HSE06 ΔSCF on r²SCAN+rVV10 geometries gives a C atom (in C9H17HfN2; bonded to H, 2 C and Hf; one of 5 alike) of reacted HfCp(NMe2)3 (split into C9H17FHfN2 (with F from the slab, with no bond to the surface) and C2H6N (on Si)) on dimerized Si(100) (2×1) with a monolayer of F, one on each dimer atom (coverage 0.85 per nm²) (remark: not checked against measurements; other products may be lower) a carbon 1s core-electron binding energy shift (ΔCEBE) relative to C bonded to H, 2 C and Hf in tris(dimethylamino)cyclopentadienyl hafnium vapor of 0.49 eV.